First-principles data

Within RPBE, the (100) facet of monoclinic Co₆Ru (C2/m, #12) (3.9 Å thin film) is found to have a calculated band-gap energy of 0.00 eV.